Relaxed structures from a DFT study of a Ga vacancy near the interface of pseudomorphic Al0.25Ga0.75N on GaN(0001)

They can include metastable forms and reference structures, such as a clean host or a free molecule. Learned potentials proposed many of the starting structures, and made any amorphous part.

A periodic cell (Al40Ga279N320, charge -3), relaxed in HSE06:
639
Lattice="12.7344 11.0283 0 -12.7344 11.0283 0 0 0 25.7721" pbc="T T T"
N -0.001 1.842 0.714
N -4.779 4.595 0.716
N -1.592 4.595 0.716
N 1.587 4.594 0.714
N 4.774 4.593 0.712
N -6.368 7.352 0.671
N -3.186 7.354 0.716
N -0.003 7.352 0.671
N 3.179 7.356 0.713
N 6.366 7.353 0.653
N -11.141 10.109 0.713
N -7.962 10.107 0.714
N -4.775 10.106 0.714
N -1.596 10.107 0.714
N 1.591 10.109 0.713
N 4.769 10.111 0.713
N 7.96 10.112 0.712
N 11.141 10.111 0.712
N -9.553 12.865 0.669
N -6.369 12.865 0.712
N -3.185 12.863 0.667
N -0.001 12.868 0.713
N 3.182 12.868 0.67
N 6.365 12.871 0.714
N 9.55 12.869 0.67
N -4.779 15.622 0.695
N -1.589 15.621 0.71
N 1.589 15.623 0.713
N 4.776 15.623 0.715
N -3.185 18.383 0.695
N 0.001 18.382 0.667
N 3.183 18.383 0.715
Ga -3.185 3.671 1.336
Ga -0.001 3.677 1.347
Ga 3.183 3.671 1.331
Ga -4.782 6.436 1.337
Ga -1.588 6.436 1.336
Ga 1.586 6.436 1.333
Ga 4.782 6.437 1.321
Ga -9.553 9.191 1.347
Ga -6.369 9.185 1.335
Ga -3.185 9.191 1.348
Ga -0.002 9.185 1.334
Ga 3.182 9.191 1.345
Ga 6.366 9.182 1.321
Ga 9.549 9.187 1.334
Ga 7.962 11.95 1.332
Ga 11.136 11.95 1.332
Ga -11.139 11.95 1.333
Ga -7.965 11.95 1.332
Ga -4.772 11.95 1.331
Ga -1.598 11.951 1.332
Ga 1.594 11.951 1.333
Ga 4.769 11.95 1.333
Ga -6.365 14.707 1.334
Ga -3.188 14.702 1.32
Ga -0.003 14.705 1.343
Ga 3.181 14.7 1.334
Ga 6.365 14.705 1.348
Ga -4.781 17.464 1.313
Ga -1.593 17.466 1.32
Ga 1.584 17.465 1.332
Ga 4.778 17.465 1.336
Ga -0.002 20.213 1.331
N -3.185 3.676 3.294
N -0.002 3.677 3.301
N 3.181 3.673 3.291
N -4.779 6.435 3.296
N -1.592 6.435 3.295
N 1.587 6.434 3.292
N 4.776 6.435 3.284
N -9.552 9.19 3.301
N -6.368 9.188 3.294
N -3.185 9.19 3.302
N -0.002 9.188 3.293
N 3.181 9.191 3.299
N 6.365 9.189 3.284
N 9.55 9.191 3.292
N -11.143 11.948 3.292
N -7.963 11.947 3.292
N -4.775 11.947 3.291
N -1.594 11.948 3.291
N 1.593 11.949 3.292
N 4.772 11.95 3.292
N 11.139 11.95 3.292
N 7.959 11.951 3.291
N -6.368 14.704 3.292
N -3.185 14.702 3.283
N 0 14.704 3.298
N 3.183 14.703 3.293
N 6.366 14.706 3.302
N -4.779 17.463 3.279
N -1.591 17.463 3.283
N 1.59 17.463 3.292
N 4.776 17.463 3.295
N 0 20.217 3.29
Ga -0.002 1.837 3.93
Ga -4.776 4.596 3.932
Ga -1.594 4.596 3.932
Ga 1.592 4.596 3.929
Ga 4.775 4.596 3.921
Ga -6.369 7.353 3.936
Ga -3.185 7.352 3.933
Ga -0.001 7.353 3.934
Ga 3.184 7.351 3.925
Ga 6.367 7.352 3.922
Ga -11.145 10.11 3.929
Ga -7.96 10.11 3.93
Ga -4.778 10.111 3.93
Ga -1.592 10.111 3.93
Ga 1.59 10.11 3.929
Ga 4.776 10.109 3.925
Ga 7.957 10.109 3.922
Ga 11.141 10.109 3.925
Ga -9.552 12.866 3.932
Ga -6.368 12.867 3.925
Ga -3.185 12.868 3.928
Ga -0.001 12.866 3.928
Ga 3.182 12.866 3.933
Ga 6.366 12.865 3.929
Ga 9.549 12.866 3.932
Ga -4.776 15.625 3.918
Ga -1.596 15.625 3.921
Ga 1.591 15.624 3.928
Ga 4.773 15.624 3.932
Ga -3.186 18.379 3.918
Ga -0.003 18.38 3.928
Ga 3.181 18.38 3.931
N -0.001 1.838 5.885
N -4.776 4.596 5.888
N -1.593 4.596 5.887
N 1.59 4.595 5.884
N 4.774 4.595 5.877
N -6.368 7.352 5.89
N -3.185 7.352 5.888
N -0.002 7.353 5.888
N 3.182 7.352 5.88
N 6.366 7.352 5.876
N -11.144 10.11 5.884
N -7.96 10.109 5.886
N -4.777 10.109 5.886
N -1.593 10.109 5.886
N 1.59 10.11 5.884
N 4.774 10.11 5.88
N 7.958 10.11 5.877
N 11.142 10.11 5.88
N -9.552 12.865 5.885
N -6.369 12.865 5.88
N -3.184 12.865 5.882
N -0.001 12.865 5.883
N 3.182 12.867 5.887
N 6.366 12.867 5.884
N 9.55 12.868 5.886
N -4.776 15.623 5.874
N -1.593 15.623 5.877
N 1.592 15.624 5.884
N 4.774 15.624 5.887
N -3.184 18.38 5.874
N -0.001 18.381 5.882
N 3.183 18.38 5.886
Ga -3.184 3.676 6.527
Ga 0 3.676 6.526
Ga 3.183 3.677 6.522
Ga -4.776 6.433 6.528
Ga -1.593 6.434 6.528
Ga 1.592 6.433 6.524
Ga 4.775 6.433 6.518
Ga -9.553 9.191 6.527
Ga -6.368 9.192 6.528
Ga -3.185 9.192 6.527
Ga -0.001 9.191 6.527
Ga 3.183 9.19 6.522
Ga 6.367 9.189 6.518
Ga 9.55 9.189 6.518
Ga -11.144 11.947 6.526
Ga -7.959 11.948 6.524
Ga -4.777 11.949 6.523
Ga -1.593 11.948 6.524
Ga 1.59 11.947 6.526
Ga 4.775 11.946 6.524
Ga 7.958 11.946 6.522
Ga 11.142 11.946 6.524
Ga -6.367 14.705 6.518
Ga -3.185 14.706 6.519
Ga -0.002 14.705 6.522
Ga 3.182 14.705 6.526
Ga 6.366 14.704 6.527
Ga -4.776 17.461 6.516
Ga -1.595 17.461 6.519
Ga 1.589 17.461 6.524
Ga 4.773 17.462 6.528
Ga -0.002 20.218 6.522
N -3.185 3.677 8.479
N -0.001 3.676 8.481
N 3.181 3.675 8.472
N -4.776 6.434 8.481
N -1.593 6.434 8.48
N 1.591 6.433 8.475
N 4.774 6.433 8.467
N -9.552 9.19 8.481
N -6.368 9.191 8.48
N -3.185 9.191 8.482
N 0 9.191 8.479
N 3.182 9.191 8.474
N 6.366 9.191 8.467
N 9.551 9.19 8.469
N -11.144 11.947 8.478
N -7.96 11.947 8.475
N -4.776 11.947 8.473
N -1.592 11.947 8.476
N 1.591 11.947 8.478
N 4.775 11.948 8.475
N 7.958 11.95 8.472
N 11.142 11.948 8.475
N -6.368 14.703 8.469
N -3.184 14.704 8.467
N 0 14.703 8.474
N 3.183 14.705 8.478
N 6.366 14.705 8.481
N -4.776 17.461 8.462
N -1.593 17.461 8.467
N 1.591 17.461 8.475
N 4.774 17.462 8.48
N -0.001 20.219 8.473
Ga -0.002 1.836 9.123
Ga -4.775 4.595 9.123
Ga -1.593 4.596 9.123
Ga 1.594 4.596 9.122
Ga 4.775 4.595 9.114
Ga -6.369 7.354 9.121
Ga -3.184 7.352 9.123
Ga 0.002 7.352 9.121
Ga 3.185 7.351 9.118
Ga 6.369 7.35 9.114
Ga -11.148 10.109 9.123
Ga -7.96 10.112 9.123
Ga -4.777 10.114 9.124
Ga -1.59 10.112 9.123
Ga 1.593 10.109 9.124
Ga 4.777 10.108 9.118
Ga 7.958 10.108 9.114
Ga 11.141 10.108 9.119
Ga -9.552 12.867 9.119
Ga -6.367 12.868 9.12
Ga -3.185 12.869 9.117
Ga -0.001 12.866 9.122
Ga 3.184 12.865 9.12
Ga 6.367 12.863 9.122
Ga 9.549 12.864 9.119
Ga -4.775 15.626 9.118
Ga -1.595 15.625 9.117
Ga 1.59 15.624 9.121
Ga 4.773 15.624 9.123
Ga -3.187 18.377 9.118
Ga -0.005 18.38 9.117
Ga 3.18 18.379 9.123
N -0.002 1.836 11.074
N -4.774 4.597 11.075
N -1.595 4.597 11.075
N 1.593 4.597 11.072
N 4.769 4.593 11.055
N -6.368 7.353 11.07
N -3.184 7.351 11.076
N 0.001 7.352 11.069
N 3.182 7.351 11.064
N 6.368 7.351 11.052
N -11.148 10.11 11.074
N -7.959 10.111 11.075
N -4.779 10.112 11.076
N -1.589 10.111 11.075
N 1.592 10.109 11.075
N 4.776 10.111 11.064
N 7.957 10.114 11.055
N 11.145 10.111 11.065
N -9.553 12.865 11.066
N -6.368 12.862 11.066
N -3.185 12.865 11.061
N 0.001 12.862 11.072
N 3.184 12.866 11.069
N 6.366 12.864 11.072
N 9.55 12.867 11.066
N -4.773 15.625 11.058
N -1.593 15.623 11.058
N 1.594 15.624 11.071
N 4.773 15.625 11.075
N -3.185 18.377 11.057
N -0.001 18.381 11.06
N 3.182 18.377 11.074
Ga -3.184 3.671 11.719
Ga 0.002 3.676 11.708
Ga 3.188 3.676 11.721
Ga -4.778 6.435 11.719
Ga -1.588 6.435 11.72
Ga 1.597 6.436 11.724
Ga 4.782 6.431 11.714
Ga -9.555 9.191 11.709
Ga -6.368 9.192 11.721
Ga -3.184 9.195 11.709
Ga 0.003 9.189 11.721
Ga 3.191 9.186 11.714
Ga 6.371 9.185 11.714
Ga 9.546 9.185 11.708
Ga -11.142 11.948 11.721
Ga 1.594 11.947 11.721
Ga 4.774 11.942 11.724
Ga 7.961 11.941 11.72
Ga 11.138 11.943 11.722
Ga -7.959 11.953 11.723
Ga -4.774 11.957 11.724
Ga -1.597 11.953 11.721
Ga -6.365 14.71 11.708
Ga -3.187 14.708 11.724
Ga -0.007 14.707 11.709
Ga 3.18 14.701 11.72
Ga 6.366 14.701 11.708
Ga -4.777 17.461 11.738
Ga -1.598 17.461 11.724
Ga 1.582 17.463 11.721
Ga 4.774 17.463 11.72
Ga -0.008 20.212 11.724
N 4.797 6.437 13.644
N 6.374 9.169 13.644
N 9.545 9.199 13.628
N -6.378 14.703 13.628
N 0.005 14.7 13.648
N -3.184 3.645 13.675
N 3.177 3.637 13.672
N -0.002 3.678 13.651
N -4.806 6.453 13.676
N -1.563 6.452 13.675
N 1.562 6.451 13.675
N -9.555 9.189 13.652
N -6.368 9.157 13.676
N -3.184 9.192 13.653
N 0.003 9.154 13.676
N 3.191 9.186 13.654
N -11.117 11.962 13.675
N -7.992 11.963 13.674
N -4.747 11.969 13.677
N -1.62 11.962 13.673
N 1.625 11.961 13.676
N 4.746 11.964 13.675
N 7.989 11.972 13.672
N 11.111 11.967 13.674
N -3.173 14.667 13.654
N 3.185 14.67 13.674
N 6.367 14.707 13.652
N -4.808 17.479 13.664
N -1.556 17.468 13.653
N 1.562 17.478 13.672
N 4.806 17.48 13.675
N -0.007 20.181 13.676
Ga -0.005 1.838 14.297
Ga -4.778 4.594 14.296
Ga -1.589 4.595 14.297
Ga 1.595 4.596 14.298
Ga 4.788 4.598 14.3
Ga 3.209 7.345 14.318
Al -6.369 7.356 14.282
Ga -3.183 7.358 14.296
Al 0.006 7.351 14.284
Al 6.369 7.35 14.319
Ga -11.152 10.103 14.301
Ga -7.966 10.113 14.298
Ga -4.774 10.12 14.3
Ga -1.59 10.112 14.299
Ga 1.606 10.102 14.3
Ga 4.794 10.091 14.318
Ga 7.962 10.095 14.299
Ga 11.12 10.095 14.311
Al -9.553 12.866 14.284
Ga -6.367 12.891 14.312
Al -3.185 12.884 14.295
Ga -0.001 12.869 14.298
Al 3.187 12.863 14.284
Ga 6.368 12.863 14.298
Al 9.549 12.864 14.283
Ga -1.602 15.627 14.299
Ga 1.584 15.622 14.297
Ga 4.775 15.622 14.296
Al -0.019 18.372 14.295
Ga 3.176 18.381 14.298
Ga -4.78 15.641 14.366
Ga -3.203 18.374 14.366
N 6.177 7.462 16.096
N 4.794 4.565 16.248
N -0.013 7.347 16.176
N -6.364 7.353 16.175
N 7.993 10.108 16.248
N -3.154 12.825 16.178
N -9.563 12.86 16.177
N 3.182 12.879 16.176
N 9.548 12.88 16.176
N -4.813 15.381 16.195
N -1.549 15.597 16.246
N 0.046 18.374 16.178
N -2.996 18.532 16.195
N 0.003 1.889 16.251
N -4.807 4.584 16.251
N -1.565 4.581 16.252
N 1.555 4.576 16.252
N -3.188 7.388 16.251
N 3.144 7.379 16.261
N -11.114 10.091 16.253
N -8 10.074 16.251
N -4.746 10.088 16.253
N -1.613 10.076 16.252
N 1.624 10.091 16.254
N 4.733 10.132 16.261
N 11.13 10.145 16.258
N -6.404 12.855 16.258
N 0.009 12.895 16.252
N 6.369 12.913 16.252
N 1.567 15.603 16.252
N 4.808 15.609 16.252
N 3.196 18.41 16.252
Ga 4.838 6.448 16.846
Ga 6.385 9.128 16.846
Al -9.56 9.183 16.849
Al -3.183 9.194 16.848
Al 3.202 9.181 16.843
Al 9.558 9.168 16.839
Ga -4.767 11.973 16.842
Al -6.345 14.706 16.839
Ga -3.215 14.721 16.838
Al -0.009 14.707 16.848
Ga -1.625 17.478 16.838
Ga -0.021 20.198 16.843
Ga -3.186 3.669 16.854
Al 0.003 3.682 16.851
Ga 3.192 3.672 16.852
Ga -4.784 6.441 16.854
Ga -1.588 6.44 16.854
Ga 1.583 6.437 16.855
Ga -6.368 9.187 16.852
Ga 0.008 9.175 16.852
Ga -11.142 11.95 16.852
Ga -7.98 11.938 16.856
Ga -1.593 11.944 16.854
Ga 1.605 11.95 16.852
Ga 7.965 11.94 16.852
Ga 4.767 11.956 16.855
Ga 11.138 11.967 16.857
Ga 3.181 14.699 16.854
Al 6.368 14.705 16.85
Ga 1.588 17.464 16.855
Ga 4.786 17.467 16.854
N -0.003 3.68 18.746
N -9.554 9.186 18.745
N -3.184 9.188 18.744
N 3.183 9.191 18.745
N 9.557 9.209 18.746
N -6.381 14.687 18.746
N 0.005 14.7 18.745
N 6.368 14.71 18.745
N -3.186 3.644 18.815
N 3.178 3.635 18.815
N 1.549 6.449 18.818
N 4.796 6.448 18.82
N -4.809 6.454 18.814
N -1.564 6.453 18.815
N 0.001 9.149 18.814
N -6.369 9.151 18.813
N 6.364 9.165 18.82
N -11.115 11.965 18.814
N -8.002 11.955 18.819
N -4.744 11.962 18.811
N -1.617 11.956 18.817
N 1.627 11.965 18.814
N 4.742 11.977 18.818
N 7.991 11.974 18.815
N 11.111 11.979 18.819
N -3.172 14.653 18.812
N 3.185 14.67 18.815
N -1.543 17.475 18.812
N 1.568 17.478 18.817
N 4.811 17.481 18.814
N 0 20.182 18.811
N -4.811 17.481 19.092
Ga -0.002 1.848 19.413
Ga -4.783 4.593 19.413
Ga -1.586 4.592 19.413
Ga 1.589 4.592 19.411
Ga 4.794 4.597 19.403
Al 6.389 7.339 19.4
Al -6.368 7.354 19.413
Ga -3.185 7.362 19.413
Al 0 7.351 19.413
Ga 3.192 7.354 19.403
Ga -11.144 10.102 19.407
Ga -7.971 10.104 19.412
Ga -4.77 10.112 19.407
Ga -1.595 10.105 19.412
Ga 1.605 10.102 19.408
Ga 4.779 10.102 19.403
Ga 7.966 10.092 19.403
Ga 11.128 10.103 19.405
Al -9.553 12.867 19.41
Ga -6.369 12.88 19.405
Al -3.183 12.873 19.402
Ga 0 12.875 19.409
Al 3.184 12.868 19.412
Ga 6.369 12.872 19.41
Al 9.548 12.866 19.412
Ga -1.599 15.626 19.398
Ga 1.579 15.62 19.411
Ga 4.781 15.62 19.413
Ga -4.78 15.652 19.355
Ga -3.212 18.369 19.356
Al -0.008 18.376 19.403
Ga 3.181 18.386 19.413
N -6.367 7.352 21.306
N -0.008 7.352 21.307
N 6.318 7.38 21.332
N -9.555 12.864 21.306
N -3.18 12.854 21.303
N 3.18 12.872 21.307
N 9.549 12.872 21.307
N 0.011 18.383 21.303
N 0.001 1.88 21.377
N -4.809 4.579 21.376
N -1.562 4.578 21.377
N 1.556 4.577 21.377
N 4.802 4.574 21.378
N -3.187 7.389 21.376
N 3.167 7.392 21.375
N -11.109 10.091 21.374
N -7.994 10.085 21.376
N -4.745 10.086 21.373
N -1.625 10.085 21.376
N 1.62 10.092 21.375
N 4.733 10.104 21.375
N 7.99 10.097 21.378
N 11.116 10.103 21.376
N -6.374 12.89 21.375
N 0 12.902 21.375
N 6.366 12.909 21.376
N -4.81 15.561 21.389
N -1.557 15.602 21.374
N 1.56 15.605 21.376
N 4.808 15.607 21.376
N -3.148 18.441 21.389
N 3.187 18.417 21.377
Ga -4.783 17.465 21.84
Ga -3.185 3.668 21.973
Al 0 3.678 21.974
Ga 3.186 3.669 21.967
Ga -4.785 6.438 21.973
Ga -1.587 6.438 21.973
Ga 1.582 6.439 21.968
Ga 4.775 6.44 21.969
Al -9.554 9.189 21.973
Ga -6.368 9.183 21.971
Al -3.185 9.191 21.973
Ga 0 9.182 21.97
Al 3.183 9.191 21.968
Ga 6.36 9.187 21.969
Al 9.554 9.189 21.967
Ga -7.968 11.949 21.968
Ga 7.965 11.948 21.968
Ga -11.137 11.951 21.97
Ga -4.769 11.954 21.964
Ga -1.601 11.951 21.967
Ga 1.597 11.952 21.969
Ga 4.765 11.954 21.968
Ga 11.135 11.953 21.969
Al -6.364 14.701 21.966
Ga -3.191 14.696 21.958
Al -0.006 14.707 21.968
Ga 3.18 14.698 21.971
Al 6.366 14.705 21.974
Ga -1.59 17.471 21.959
Ga 1.582 17.467 21.968
Ga 4.782 17.466 21.973
Ga -0.004 20.209 21.965
N -3.186 3.64 23.935
N 3.177 3.634 23.933
N -0.004 3.678 23.872
N 4.798 6.45 23.938
N -4.811 6.454 23.935
N -1.561 6.454 23.935
N 1.552 6.453 23.934
N -6.369 9.15 23.933
N -9.552 9.189 23.871
N -3.185 9.189 23.871
N -0.002 9.15 23.934
N 3.18 9.192 23.869
N 6.364 9.162 23.938
N 9.55 9.201 23.872
N -11.111 11.966 23.933
N -7.997 11.963 23.933
N -4.742 11.964 23.931
N -1.626 11.964 23.932
N 1.626 11.967 23.933
N 4.739 11.972 23.933
N 7.992 11.974 23.933
N 11.107 11.972 23.934
N -6.377 14.698 23.872
N -3.179 14.659 23.932
N 0.002 14.702 23.869
N 3.184 14.667 23.934
N 6.366 14.708 23.872
N -4.813 17.482 23.888
N -1.552 17.478 23.933
N 1.559 17.481 23.933
N 4.81 17.482 23.935
N 0 20.18 23.932
Ga -0.002 1.844 24.528
Ga -4.781 4.594 24.531
Ga -1.589 4.594 24.531
Ga 1.587 4.593 24.527
Ga 4.777 4.592 24.523
Al 6.374 7.348 24.508
Al -6.369 7.353 24.541
Ga -3.186 7.358 24.531
Al -0.002 7.352 24.54
Ga 3.182 7.357 24.526
Ga -11.142 10.106 24.527
Ga -7.966 10.107 24.528
Ga -4.773 10.109 24.528
Ga -1.597 10.107 24.528
Ga 1.596 10.107 24.527
Ga 4.77 10.108 24.526
Ga 7.962 10.109 24.524
Ga 11.136 10.107 24.525
Al -9.553 12.866 24.537
Ga -6.369 12.872 24.525
Al -3.185 12.868 24.534
Ga -0.002 12.872 24.526
Al 3.182 12.868 24.538
Ga 6.366 12.872 24.527
Al 9.549 12.867 24.538
Ga -4.781 15.634 24.491
Ga -1.591 15.622 24.519
Ga 1.585 15.622 24.527
Ga 4.778 15.622 24.53
Ga -3.196 18.379 24.492
Al -0.004 18.38 24.535
Ga 3.181 18.385 24.529
